ZnMoF$_{6}$(11-20) surface [R-3], 7.8 Å thick by r²SCAN -> mean distance to the nearest neighbour 1.920 Å, distance between the film's outermost nuclei 7.228 Å, shortest distance between two atoms 1.852 Å
YInBi$_{2}$ [P4/mmm] by GGA-PBEsol -> lowest optical phonon at the zone centre (negative if imaginary) 52.22 cm⁻¹
Sc$_{4}$P$_{3}$Te [P6$_{3}$/mmc], neutral vacant scandium site (3-fold site), vs. pure elements, 48 atoms/cell by r²SCAN (remark: doubtful) -> defect formation energy 3.83 eV
Ta$_{3}$Ga$_{2}$N [P4$_{1}$32] by r2SCAN+rVV10 -> energy of formation -0.66 eV/atom